When C6H6AlIO2 (P-1) is calculated with PBEsol+D3, the calculated band gap is 3.0 eV. When Sr3SnH2 (Cmcm) is calculated with ωB97X, the calculated band gap is 4.1 eV. When CoFCl (P21/m) (parallel spin configuration) is calculated with B3PW91, the calculated band gap is 3.4 eV. When ordered SnS0.2Te0.8 (R-3m) (at 6 GPa) is calculated with GGA-PBEsol, the calculated band gap is 0.0 eV.